With LAK on r2SCAN geometries, we obtain for a Ga atom (bonded to 4 O at 1.84 to 1.91 Å) in amorphous InGaZnO_x (In/Ga/Zn molar ratio 2/1/3) (quenched, defect-free, sample ID 3) (remark: such values missed their lab check; a learned potential made the glass) a quadrupole coupling C_Q of ⁷¹Ga of 13.5 MHz.
With HSE06 on r2SCAN+rVV10 geometries, we obtain for a 5-layer stack of InSe in AbbA CaaC AbbA BccB CaaC stacking (registry given bottom first, anions in caps) (remark: not checked against measurements) a valence band maximum relative to the vacuum above (at 0.07 of the way from Γ to K) of -5.872 eV, a share of the valence band maximum on layer 1 from the bottom of 10 %, a share of the valence band maximum on layer 2 from the bottom of 26 %, a share of the valence band maximum on layer 3 from the bottom of 32 %, a share of the valence band maximum on layer 4 from the bottom of 24 % and a share of the valence band maximum on layer 5 from the bottom of 9 %.
With r2SCAN+rVV10, we obtain for a RuAl/Hf₀.₅Zr₀.₅O₂/RuAl capacitor (polar Pca2_1 (001) film, (110) electrodes, short-circuited) (8 cation planes thick, ordered alloy, CsCl-type RuAl strained to fit the film, abrupt single-domain model, polarization counted from cubic fluorite, with 1 O added for each outermost cation at its top interface, polarized away from the top interface) (remark: not checked against measurements; an electrode reconstructed; includes any change in the interface's reconstruction) an energy change from the stoichiometric interface (relative to O2 at 0 K, uncorrected) of -3.63 eV per O added.
With PBEsol on HSE06 geometries, we obtain for the Nb-vacancy pair (NbZr–VO) in m-ZrO₂ (charge 0, spin 1/2, on the O site with 4 Zr at a mean 2.21 Å, about C1 symmetry, nucleus: Zr with 7 O at 2.05 to 2.28 Å, 3.41 Å from the atom with the most spin) (remark: hardly checked against measurements for such a metal; the isotropic part lacks core polarization) an axial ⁹¹Zr hyperfine coupling b (A∥ = a + 2b) of -0.52 MHz.
With rev-vdW-DF2, we obtain for an ordered monolayer of the sulfonic acid C6H6O3S (R-SO3H → RSO3* + ½ H2, R = phenyl) on bare Ni(111) (3.85 molecules per nm², 2 per cell) (remark: not checked against measurements) a reaction energy per molecule (from the uncoated surface and the gas, negative if favourable) of -1.35 eV, a reaction energy per area (from the uncoated surface and the gas, negative if favourable) of -5.2 eV/nm² and a work function of the uncoated surface of 5.37 eV.
With r2SCAN-D4//ωB97X-D3(BJ), we obtain for the gas-phase ion-pair formation e⁻ + YEt2(NH2) → YEt2⁺ + NH2⁻ + e⁻ (remark: not checked against measurements) a thermochemical threshold energy at 0 K of 8.63 eV.
With HSE06 hybrid DFT, we obtain for the Fe-H pair (Fe_Ga–Hᵢ) in monoclinic Ga₂O₃ (ground-state structure at each charge state q) (remark: the supercell may bias an open shell's anisotropy; not checked against measurements) a change in formation energy at a hydrostatic volume change of -1.5% (charge +1, Fermi level at the valence band top) of 77 meV, a change in formation energy at a hydrostatic volume change of +1.5% (charge +1, Fermi level at the valence band top) of -77 meV, a change in formation energy at -2% biaxial strain in the (001) plane (charge +1, Fermi level at the valence band top) of 120 meV, a change in formation energy at +2% biaxial strain in the (001) plane (charge +1, Fermi level at the valence band top) of -49 meV, a change in formation energy at -1% strain under uniaxial stress along [100] (charge +1, Fermi level at the valence band top) of 21 meV and a change in formation energy at +1% strain under uniaxial stress along [100] (charge +1, Fermi level at the valence band top) of -20 meV.
With RPBE, we obtain for diffusion of the pair of substitutional P and a vacancy on Al sites along the (112)[1-10] symmetric tilt grain boundary in θ-CuAl2 (remark: not checked against measurements; a path might leave an antisite behind; a lower path may exist) a migration barrier (along [1-10]) of 1.25 eV, a migration barrier in the easiest direction minus the bulk's of 0.24 eV and a migration barrier in the easiest direction minus the bulk's, plus the segregation energy of -0.64 eV.
Calculations on a B adatom on bare TiC(100) with transition-state theory on RPBE with r2SCAN+rVV10's prefactor (remark: the same calculation in r2SCAN+rVV10 missed its lab check on barriers) yield a rate per path of hopping in the easiest direction (25 °C) of 6.6e-12 s⁻¹, a rate per path of hopping in the easiest direction (100 °C) of 5.8e-07 s⁻¹, a rate per path of hopping in the easiest direction (250 °C) of 0.26 s⁻¹ and a rate per path of hopping in the easiest direction (400 °C) of 370 s⁻¹.
With r2SCAN meta-GGA, we obtain for an excess Ga atom in non-crystalline La₂O₃ (midgap Fermi level) (remark: not checked against measurements; a learned potential made the glass) a most stable charge state of 3 e.
With HSE06 hybrid DFT, we obtain for near-interfacial V_O defect with one F atom added, a-La₂O₃ on a-HfO₂ (at a depth of 0.5 Å in amorphous HfO₂ from interface 1) (remark: one site in one model; a lower structure may be missing; not checked against measurements) a binding energy (positive if bound) relative to interstitial F 5.8 Å into the amorphous HfO2 (Fermi level at the VBM of amorphous La2O3) of 2.08 eV and a binding energy (positive if bound) relative to interstitial F 5.8 Å into the amorphous HfO2 (Fermi level at mid-gap of amorphous La2O3) of 2.08 eV.
Calculations on the gas-phase silylation reaction ScBr₃ + Si₂Cl₆ → Sc(SiCl₃)Br₂ + SiBrCl₃ with ωB97X-D3(BJ) (remark: an atom bridges the metal and another atom in the product) yield a Sc-Si distance (new bond in the first product) of 2.61 Å, a Sc-Si Mayer bond order (new bond in the first product) of 0.71 and a Hirshfeld charge on the Sc in the first product of 0.43 e.